DFT results

[HSE06] hexagonal LiIBr₂ (P6₃/mmc): theoretical band gap = 1.93 eV
[r2SCAN] rhombohedral LaCuZn₂ (R3m): theoretical band gap = 0.00 eV
[HSE06+D3(BJ)] hexagonal PrHI₂ (P6₃/mmc) (remark: doubtful: the run may have ended in a false, metastable or unconverged electronic or spin state): theoretical band gap = 0.00 eV
[M06-2X] trigonal RbAu₃Se₂ (P-3m1): theoretical band gap = 4.76 eV
[r2SCAN+rVV10] rhombohedral ScGeSbTe₄ (R3m): theoretical band gap = 0.00 eV
[LDA (VWN)] TeBiI (P3m1): theoretical band gap = 1.11 eV; vs experiment: optical gap = 0.39 eV (295 K, absorption)
[PBEsol+D3(BJ)] monoclinic CuF₃ (C2/m), -1.6% biaxial strain parallel to (001): theoretical band gap = 0.63 eV
[r2SCAN] rhombohedral YNiZn₄ (R3m), in the YPdZn₄ lattice: theoretical band gap = 0.00 eV